| Formula | Symmetry | Case | Functional | Calculated band gap [eV] | experimental value |
|---|---|---|---|---|---|
| orthorhombic HfTiSiGe | Pmm2, no. 25 | - | r2SCAN+rVV10 | 0.00 | - |
| monoclinic Pb3Cd2Se5 | C2/m, no. 12 | +2% biaxial (001) strain at constant perpendicular cell length | WC | 0.54 | - |
| tetragonal MgLa6Al | P4/mmm, no. 123 | uniaxial strain ∥ [001]: +2% | DFT (PBEsol) | 0.00 | - |
| wurtzite AlN | P63mc | -0.75% uniaxial strain along [11-20] | HSE06 hybrid DFT | 5.61 | unstrained AlN (wurtzite, P63mc): band gap 6.2 eV (298 K) |
| monoclinic MgCd2HgTe4 | Pm, no. 6 | ε = -2.25% along [010], all other strain components zero | HSE06@PBE | 1.43 | - |
| trigonal Co9Cu5 | P3m1, no. 156 | -2.4% biaxial (0001) strain at constant perpendicular cell length | DFT (PBEsol) | 0.00 | - |
| PtSSe | P-3m1 | - | rSCAN | 0.00 | - |
| BaSrTa2O6 | P4/mmm | - | DFT (PBE) | 0.00 | - |